Simulation summary

SrLaVTcO6 (Pc) was studied in r2SCAN+U, where its maximum on-site magnetic moment equals 1.55 μ_B, its Js equals 0.10 T and its E(lowest non-FM order) − E(FM) equals -139 meV per magnetic atom.

B2Fe3 (P4/mbm) was studied in DFT (r2SCAN), where its maximum on-site magnetic moment equals 2.68 μ_B, its Js equals 1.90 T and its Fermi-level spin polarization magnitude equals 32 %.

NaCaTiOsO6 (P21) was studied in r2SCAN+U, where its maximum on-site magnetic moment equals 1.22 μ_B, its Js equals 0.00 T and its E(lowest non-FM order) − E(FM) equals -126 meV per magnetic atom.

Within r2SCAN+U, BaF5Mo (C2/c) is found to have a maximum on-site magnetic moment of 1.71 μ_B, a Js of 0.00 T and an E(lowest non-FM order) − E(FM) of -5 meV per magnetic atom.